Computed values

Within PBEsol, Sb2AsPF [C2/m] (remark: doubtful: it includes the strain energy of another functional's geometry) is found to have a heat of formation of -0.43 eV/atom.